Simulation summary

## regular Si-O bond near the a-HfO$_{2}$/a-SiO$_{2}$ interface, 1.3 Å into the amorphous SiO2 from interface 1, total charge 0, reaction: Si-O + H2 → Si-H + H-O
HSE06 results
remark: one path at one site in one model; not checked against measurements
energy of the initial state relative to the neutral site alone and H2 in the gas: 0.10 eV
energy of the transition state relative to the neutral site alone and H2 in the gas: 4.08 eV

## an O vacancy near the interface of amorphous SiO2 on amorphous InGaZnO4 (model 2), 1.8 Å into the amorphous SiO2 from interface 2, total charge 0, reaction: the O vacancy + H2 → 2 H on its cations
HISS results
remark: one path at one site in one model; may include a change elsewhere in the stack; not checked against measurements
energy of the initial state relative to the neutral site alone and H2 in the gas: 0.07 eV
energy of the transition state relative to the neutral site alone and H2 in the gas: 1.91 eV
energy of the final state relative to the neutral site alone and H2 in the gas: -0.37 eV

## regular C-C bond near the SiO$_{2}$/4H-SiC interface (polar faces, model 4), 1.1 Å into the 4H-SiC from interface 1, the Si face, (0001), of 4H-SiC against SiO2, total charge 0, reaction: C-C + H2 → C-H + H-C
r²SCAN+rVV10 results
remark: one path at one site in one model; not checked against measurements
energy of the initial state relative to the neutral site alone and H2 in the gas: 0.03 eV
energy of the transition state relative to the neutral site alone and H2 in the gas: 3.58 eV
energy of the final state relative to the neutral site alone and H2 in the gas: 0.25 eV

## regular In-O bond near the a-HfO$_{2}$/a-In$_{3}$GaZn$_{2}$O$_{8}$ interface, 2.3 Å into the amorphous In3GaZn2O8 from interface 1, total charge 0, reaction: In-O + H2 → In-H + H-O
r²SCAN+rVV10 results
remark: one path at one site in one model; the bonds that change differ from those named; not checked against measurements
energy of the initial state relative to the neutral site alone and H2 in the gas: 0.30 eV
energy of the transition state relative to the neutral site alone and H2 in the gas: 1.38 eV
energy of the final state relative to the neutral site alone and H2 in the gas: 0.98 eV